crystal  symmetry  case  theory  remark  result
gaseous RuCl(CO)  -  name: carbonylchlororuthenium  binary-encounter-Bethe (BEB) theory on G0W0 levels//ωB97X-D3(BJ)  not checked against measurements; a ground state's spin is unsure  electron-impact ionisation rate coefficient for Maxwellian electrons at kT = 2 eV 4.4e-16 m³/s; electron-impact ionisation rate coefficient for Maxwellian electrons at kT = 3 eV 3.3e-15 m³/s; electron-impact ionisation rate coefficient for Maxwellian electrons at kT = 5 eV 2e-14 m³/s; electron-impact ionisation rate coefficient for Maxwellian electrons at kT = 10 eV 9.3e-14 m³/s
non-crystalline In-Ga oxide of metal composition In:Ga = 3:1  -  O atom (bonded to 1 In and 2 Ga at 1.88 to 2.23 Å), defect-free, quenched sample 5  LAK on r²SCAN geometries  such values missed their lab check; a learned potential made the glass  C_Q(¹⁷O) 4.26 MHz
dissociation of adsorbed Al(CH₃)₂Cl into Al(CH₃)₂* and Cl* on the Al/Co-terminated (110) surface of CoAl at a Cl precoverage of 6.6 nm⁻²  -  0.91 nm² cell  optB88-vdW//rev-vdW-DF2  the same calculation in rev-vdW-DF2 missed its lab check on clean surfaces' barriers; the program warned about an electronic state; the layer rearranges into a higher form than its reference, and a lower one may exist; any barrier to entering the layer is left out; no saddle, and the path may rise further  highest energy on the proposed pathway, relative to the vapor-phase reactant 0.12 eV
the reaction (CH3)2NNH2* → N(CH3)2* + NH2* on Ru(0001) precovered with 2.9 PF3 per nm²  -  1.02 nm² cell  harmonic transition-state theory on r²SCAN+rVV10//rev-vdW-DF2  the same calculation in rev-vdW-DF2 missed its lab check on clean surfaces' barriers; any barrier to entering the layer is left out; may be too fast, as any rise to the separated fragments isn't counted  log10(reaction probability per collision from the gas) at 300 °C, site blocking by the layer ignored 0.0
F-decorated V_O near the interface of SiO₂ on the polar faces of 4H-polytype SiC  -  0.7 Å into the amorphous SiO2 from interface 2, the C face, (000-1), of 4H-SiC against SiO2  TASK  one site in one model; its depth differs with its charge; the same calculation in HSE06 missed its lab check  thermodynamic transition level ε(0/-1) relative to the 4H-SiC valence band maximum 1.38 eV
single HF molecule + free-standing monolayer h-BN with a 4-atom pore (an N and its three first neighbours missing) and 6 rim atoms each terminated by one H  -  -  transition-state theory on r²SCAN+rVV10  not checked against measurements; rough, by a factor of ten or more; no tunnelling  log10 of the crossing frequency in s⁻¹ through a single pore from the gas at 1 bar, 25 °C 3.8; log10 of the frequency factor in s⁻¹ for passage through a single pore from the gas at 1 bar, 25 °C 4.4; log10 of the crossing frequency in s⁻¹ through a single pore from the gas at 1 bar, 400 °C 4.4; log10 of the frequency factor in s⁻¹ for passage through a single pore from the gas at 1 bar, 400 °C 4.7
diamond (carbon)  -  pair made of a substitutional Be atom and a substitutional Ge atom, in its lowest form at each charge  r²SCAN  the pair may not be bound  (-1/-2) level relative to the valence band maximum 3.79 eV; pressure coefficient of the (-1/-2) transition level relative to the valence band maximum 7 meV/GPa; pressure coefficient of the depth of the (-1/-2) charge transition level below the conduction band edge -2 meV/GPa
β-Si3N4(0001) with 6.0 NH2 and 6.0 NH per nm²  -  band of the bend of CH bonded to two C and Ru (the 4th highest in wavenumber of 4 such; 5 modes per cell) at the reacting site after the step N-H* + RuCp2 → N-Ru(C5H5)* + CpH, 1.5 nm² cell  GGA-PBEsol  such values missed their lab check in r2SCAN+rVV10; the product may have lower forms  intensity-weighted centroid of the harmonic frequencies 827 cm⁻¹
gaseous Si(OH)(OtBu)3  -  name: tris(tert-butoxy)(hydroxy)silane  G0W0@ωB97X-D3(BJ)//ωB97X-D3(BJ)  -  binding energy of occupied level 13 counted down from the HOMO, degenerate levels counted once 14.2 eV; binding energy of occupied level 14 counted down from the HOMO, degenerate levels counted once 15.3 eV; binding energy of occupied level 15 counted down from the HOMO, degenerate levels counted once 15.6 eV; binding energy of occupied level 16 counted down from the HOMO, degenerate levels counted once 16.1 eV; binding energy of occupied level 17 counted down from the HOMO, degenerate levels counted once 16.6 eV; binding energy of occupied level 18 counted down from the HOMO, degenerate levels counted once 17.7 eV
c-boron phosphide  -  F replacing P, charge -1, 1 unpaired electron, F relaxed off the site, no free-carrier scattering, 1e20 defects/cm³  r²SCAN + T-matrix and Boltzmann transport  this method missed its lab check on dopants that give free carriers; leaves out scattering by the defect's spin or reorientation  relative decrease in lattice thermal conductivity κL at 300 K 68 %; thermal resistivity increment ΔW (300 K) 4.4 m K/kW
Si–Ge bond cleavage in SiH₂(GeH₃)-GeH₃ (a cluster model of SiGe) by HF in aqueous solution  -  6 further explicit waters, etchant at 1 mol/L, associative path  ωB97M-V/SMD//B3LYP-D4  this method missed its lab check; rough, as its top isn't a saddle; ωB97M-V's barriers for Ge and SiGe are far above those from measured etch rates  gas-phase electronic contribution to the activation free energy at 25 °C 65.1 kJ mol⁻¹; implicit-solvent correction to the activation free energy at 25 °C -32.0 kJ mol⁻¹; zero-point component ΔE_ZPE of the Gibbs activation energy at 25 °C 4.7 kJ mol⁻¹; thermal enthalpy contribution to ΔG‡ at 25 °C 2.2 kJ mol⁻¹; entropic component of the activation free energy (−TΔS, 25 °C) 47.2 kJ mol⁻¹
amorphous Ga-Zn oxide (Ga:Zn = 5:1)  -  O atom (neighbours Ga at 1.87 Å (which has 4 O), Ga at 1.95 Å (5 O), Ga at 2.02 Å (5 O)), defect-free, quenched sample 8, 1 eV broadening, energy scale calibrated to ZnO's measured peak  r²SCAN with a full core hole  not checked against measurements; a learned potential made the glass  O K-edge σ_abs at peak 1 of 4 1.48 Mb; σ_peak (O K-edge, 2nd of 4 peaks) 0.70 Mb; absolute height of the 3rd of 4 oxygen K-edge absorption peaks 0.57 Mb; oxygen K-edge X-ray absorption cross section at peak 4 of 4 0.48 Mb
non-crystalline In-Zn oxide of metal composition In:Zn = 1:2  -  In atom (bonded to 4 O; 3.62 Å from the defect) at an O vacancy (charge 0; the missing O was bonded to 1 In and 3 Zn; nearest metals Zn at 1.6 Å, In at 1.6 Å, Zn at 2.2 Å, Zn at 2.8 Å and In at 3.3 Å)  HSE06 on r²SCAN geometries  such values missed their lab check, which had only other elements; a learned potential made the glass; it may ionize in a larger cell  ¹¹⁵In NMR quadrupolar coupling parameter C_Q -195 MHz
gas-phase ligand exchange Co(Me-amd)2 + AlCl3 → Co(Me-amd)Cl + Al(Me-amd)Cl2  -  Me-amd: N,N'-dimethylacetamidinate  PW6B95-D3(BJ)//ωB97X-D3(BJ)  not checked against measurements  ΔrH(298 K) -108.7 kJ mol⁻¹
4H-silicon carbide  P6₃mc, hexagonal  pair made of a Si vacancy and interstitial F, 4H polytype, charge -2, Cs symmetry, local vibrational mode: the only one, mainly a stretch of C-F  HSE06 at r²SCAN's lattice  may lie within the host's longitudinal optical band  harm. freq. 1040 cm⁻¹
H-terminated Ge(110) (one H per surface Ge atom)  -  etch step (*Ge)(*GeH)2Ge(CH3) + H2O(g) → (*Ge)(*GeH)Ge(CH3)(OH) + *GeH2 (H2O breaking the Ge-Ge chain bond), 1.36 nm² cell  r²SCAN+rVV10  the saddle covers only part of the step  Ge-O distance at the transition state (a bond that the reaction forms) 1.93 Å; Ge-H distance at the transition state (a bond that the reaction forms) 1.76 Å; scissile O–H bond length in the transition structure 1.19 Å; scissile Ge–Ge bond length in the transition-state geometry 3.73 Å; lower bound on the imaginary frequency of the transition state 463 cm⁻¹
otherwise H-terminated Si(110)  -  band of the antisymmetric C-H stretch of CH3 bonded to Ga (4 modes per cell) at the reacting site after the step Ga(CH3)3(g) → Ga(CH3)2* + CH3* (at two bonded surface atoms (bare Si and bare Si)), 1.3 nm² cell  GGA-PBEsol  the product may have lower forms  intensity-weighted centroid of the harmonic frequencies 3037 cm⁻¹
Li/Ti co-doped rocksalt AlN with 8.33% Li and 16.7% Ti on the cation sites  -  stress-free, one quasi-random Al36Ti8Li4N48 cell  HSE06 on r²SCAN+rVV10 geometries  the same calculation in r2SCAN+rVV10 missed its lab check  energy referenced to the wurtzite polymorph 115.4 meV per formula unit
Si–O bond-breaking reaction with two HF in aqueous etching of SiO₂, modeled by the Si(OSiH₃)(OH)F-OSiH₃ cluster  -  3 further explicit waters, etchant at 1 mol/L, its parts already together, associative path  ωB97M-V/SMD//B3LYP-D4  this method missed its lab check  ΔGPC relative to isolated reactants (T = 25 °C) 11.2 kJ mol⁻¹
polar orthorhombic (Pca21) HfO₂ with Y on 12.5% of the cation sites and compensating vacancies on 3.12% of the O sites, with the dopants filling adjacent cation planes in turn, normal to the polar phase's b axis  -  stress-free, Hf28Y4O62 cell, single domain, axis 1 the long one and 3 along the polarization as counted from fluorite  r²SCAN  not checked against measurements  piezoelectric stress constant e33 -0.99 C/m²; piezoelectric stress constant e31 -1.24 C/m²; piezoelectric stress constant e32 -1.26 C/m²; piezoelectric stress constant e15 -0.10 C/m²; piezoelectric stress constant e24 0.53 C/m²
gas-phase dissociative ionization e⁻ + ZnCl(NMe2) → ZnCl + NMe2⁺ (rearranged) + 2 e⁻  -  -  B2GP-PLYP-D3(BJ)//ωB97X-D3(BJ)  not checked against measurements  0 K thermochemical threshold energy 8.58 eV
gaseous CrO2Br2  -  name: dibromodioxochromium  G0W0@ωB97X-D3(BJ)//ωB97X-D3(BJ)  not checked against measurements  binding energy of occupied level 7 counted down from the HOMO, degenerate levels counted once 13.4 eV; binding energy of occupied level 8 counted down from the HOMO, degenerate levels counted once 14.4 eV; binding energy of occupied level 9 counted down from the HOMO, degenerate levels counted once 15.0 eV; binding energy of occupied level 10 counted down from the HOMO, degenerate levels counted once 15.6 eV; binding energy of occupied level 11 counted down from the HOMO, degenerate levels counted once 15.8 eV; binding energy of occupied level 12 counted down from the HOMO, degenerate levels counted once 24.7 eV
Mo–O bond-breaking reaction with two HF in aqueous etching of MoO₃, modeled by the MoO₂(OH)-OMoO₂OH cluster  -  3 further explicit waters, etchant at 1 mol/L, its parts already together, a path on which the metal first binds the new group  r²SCAN-D4/SMD//B3LYP-D4  this method missed its lab check; the change with temperature is unreliable; a lower path may exist; the metal has fewer neighbors than in many solids, so may react far more easily than its film; the metal may hold too few waters; ωB97M-V's barriers on metals are below measured ones; forms with a further bridge, which can be much lower, were left out  log10(k_Eyring/s⁻¹) per bond at 80 °C with 1 mol/L pre-associated etchant 8.6
Y,P-codoped polar orthorhombic HfO₂ (Pca2₁) with 3.12% Y and 3.12% P on the cation sites  -  stress-free, one quasi-random Hf30YPO64 cell, uniform polarization reversal with oxygen crossing the cation planes, through Pbcm  GGA-PBEsol  the same calculation in r2SCAN+rVV10 missed its lab check; real films switch at far lower fields  Ec,int from the path's maximum slope, forward direction 32.7 MV/cm; intrinsic Ec from the steepest slope of the path (backward) 36.1 MV/cm
SnO₂ with an amorphous structure  -  reaction Sn-O + CH3OH → Sn-OCH3 + H-O of one molecule with one Sn-O bond, at one 1.93 Å bond picked for a low transition state, with the attacked Sn bonded to 5 O, and the leaving O to 2 Sn at an angle of 141° to the bond  rev-vdW-DF2 on r²SCAN+rVV10 geometries  not checked against measurements; a learned potential made the glass; other bonds change too; the search is unsure in glasses with a metal  reactant complex energy with respect to the isolated molecule and the empty glass 1.42 eV
monoclinic zirconia  -  Mn replacing Zr, net spin 3 μB at charge 0 and 4 μB at charge -1  DD-r²SCAN  such values missed their lab check  free-to-bound emission linewidth at 0 K (electron capture in charge state 0) 0.64 eV
InGaZnO₄ quenched into the amorphous state at 3 K ps⁻¹  -  O atom (bonded to 2 In and 1 Ga; 2.87 Å from the defect) at an O vacancy (charge +2; the missing O was bonded to 2 Ga and 2 Zn; nearest metals Ga at 2.1 Å, Zn at 2.2 Å, Zn at 2.3 Å, Ga at 2.4 Å and In at 3.4 Å)  r²SCAN  not checked against measurements; a learned potential made the glass; without the cell's charged background, about 0.2 eV higher per unit of positive charge; with the core hole its sign may differ  O 1s binding energy shift in the initial-state approximation, relative to the O mean in the pristine film 0.05 eV; initial-state O 1s core-level binding energy shift relative to the same atom in the defect-free structure 0.13 eV
MoP (molybdenum phosphide)  P-6m2, hexagonal  Si replacing Mo, rich limits set by the pure elements or spontaneous vacancies, ignoring other compounds  RPBE on r²SCAN geometries  not checked against measurements  dissolution energy of Si from bulk Si (Mo-rich) 3.70 eV; dissolution energy of Si from bulk Si (P-rich) 2.45 eV
Al₂O₃/4H-SiC(0001)  -  Al atom (bonded to 1 O at 1.79 Å, 1 C at 1.99 Å and 2 Al at 2.57 to 2.59 Å; 1.2 Å from the defect's centre; 1.2 Å into the amorphous Al2O3 from the interface at the C face (000-1) of 4H-SiC) at an O vacancy (charge -1; spin moment 1 μB; 1.8 Å into the amorphous Al2O3 from the interface at the C face (000-1) of 4H-SiC) in a stack  HSE06 ΔSCF  atoms' shifts narrowly missed their lab check; one small model of the interface; the mean of any spin-split line; the frozen core made Al's shifts 12% off in test molecules  Al 2p BE shift (reference: mean peak position inside the amorphous Al₂O₃, defect absent) -2.67 eV
splitting of surface-bound WF₆ into adsorbed WF₅ and one fluorine adatom on the silicon-terminated (112) face of tetragonal WSi₂ precovered with 18.5 tungsten atoms per square nanometer  -  1.24 nm² cell  harmonic transition-state theory on rev-vdW-DF2  this method missed its lab check on clean surfaces' barriers; an adsorbed state may be short-lived; it may split as it lands; the layer is metastable; only an estimate, as no saddle converged; may be too fast, as any rise to the separated fragments isn't counted  log10 kf(200 °C) in s⁻¹ 12.5; log10 kf(300 °C) in s⁻¹ 12.5; log10 kf(400 °C) in s⁻¹ 12.6
α-cristobalite SiO2(101) with 4.9 single silanols per nm²  -  reaction Ga-O-H* + SiCl4 → Ga-O-SiCl3* + HCl (next cycle's ligand exchange; following O-H* + GaMe3 → O-GaMe2* + CH4 and then O-GaMe2* + H2O → O-GaMe(OH)* + CH4 and then O-GaMe(OH)* + H2O → O-Ga(OH)2* + CH4; the grafted Ga is bonded to one O and one OH of the surface), 1.63 nm² cell  rev-vdW-DF2//r²SCAN+rVV10  not checked against measurements; the starting surface has a lower form  reactant Ead (negative for exothermic adsorption) -0.46 eV; final-state energy with the by-product desorbed, referenced to the isolated reactants -0.52 eV; net energy change from isolated reactants to isolated products at the most favorable site examined -0.61 eV; E(adsorbed products before desorption) − E(separated reactants) -0.89 eV; energy of desorption of the volatile reaction product 0.37 eV
hydroxylated wurtzite ZnO(10-10), with 3.0 terminal OH, 3.0 bridging OH and 3.0 H2O per nm²  -  etch step *Zn + *OH + HI(g) → *Zn-I + H2O(g) (HI turning OH into H2O), 1.34 nm² cell  rev-vdW-DF2//r²SCAN+rVV10  not checked against measurements; no saddle was found; the barrier from the intact adsorbed state is unknown  overall activation barrier including desorption (largest uphill energy difference from any state to a later one) 0.03 eV